DFT results

Within vdW-DF-cx, Hf1 Nb2 Te6 [P-31m] is found to have a volume per atom of 26.9 A^3/atom.